formula; system; theory; mean P–Cd distance over 4 neighbors of the defect P atom in a 64-site cell with one k-point [angstrom]
CdTe (cadmium telluride); substitutional P on the Te site, charge -1, Td symmetry; PBEsol at r²SCAN's lattice; 2.517